| crystal | case | theory | remark | vacuum level at the polarization's positive face minus that at its negative face [eV] |
|---|---|---|---|---|
| unsupported 4-cation-layer (101) slab cleaved from ferroelectric o-Hf0.5Zr0.5O2 (Pca21) | polar axis c, Hf and Zr in alternate planes, bare | HSE06 on r²SCAN+rVV10 geometries | not checked against measurements; it may have no barrier to the lower form; only metastable | -1.00 |